DFT results

When La5SiTe4 (I4/m) is calculated with DFT-r2SCAN, the lowest principal plasma energy is 3.61 eV, the middle principal plasma frequency normalised by the highest is 0.89, the fraction of incident solar radiation absorbed by a flat surface is 63 %, the visible light transmission (VLT) at 10 nm film thickness is 58 %, the LSPR quality factor −ε′/ε″ (λ = 633 nm) is 0.00 and the reflectance at 633 nm is 25 %.
We ran DFT-r2SCAN on MgAl7 (Fm-3m) (wavelength: 555, thickness: 10) and found that its lowest principal plasma energy is 10.07 eV, its middle principal plasma frequency normalised by the highest is 1, its reflectance at 555 nm is 89 %, its LSPR quality factor −ε′/ε″ (λ = 555 nm) is 2.08, its lightness index L* is 95 and its a* (+ red, − green) is -2.